Calculations on trigonal Au1 In1 P2 S6 (space group P$\bar{3}$1c) with HSE06 yield a calculated E$_g$^dir of 1.73 eV.

With HSE06, we obtain for RuPS (space group P21/c) a calculated E$_g$^dir of 1.84 eV.

With HSE06, we obtain for tetragonal Au1 Cl3 K1 (space group I4/mmm) a calculated E$_g$^dir of 0.66 eV.

With HSE06, we obtain for rhombohedral Cl3 Cs2 I3 Th1 (space group R3) a calculated E$_g$^dir of 4.76 eV.

With HSE06, we obtain for Li2NiF6 (space group P42/mnm) a calculated E$_g$^dir of 4.12 eV.

With r²SCAN, we obtain for RbNaFeO(PO4) (space group P21/m) a calculated E$_g$^dir of 2.62 eV.

Calculations on Au2IBr (space group I41md) with r2SCAN+rVV10 yield a calculated E$_g$^dir of 2.27 eV.

Calculations on rhombohedral Al4 C5 Si2 (space group R$\bar{3}$m) (spin-restricted) with r²SCAN yield a calculated E$_g$^dir of 2.00 eV.